Crystal  System  Theory  Remark  Switching barrier E$_{b}$ [meV per formula unit]
polar orthorhombic (Pca21) Hf$_{0.5}$Zr$_{0.5}$O$_{2}$ with Sr on 3.12% of the cation sites and compensating vacancies on 1.56% of the O sites  ε = 0% (biaxial), (001) film, Zr$_{16}$Hf$_{15}$SrO$_{63}$ SQS supercell, uniform P reversal, oxygen moving across the cation planes via a Pbcm structure  HSE06 on r2SCAN+rVV10 geometries  not checked against measurements  176.4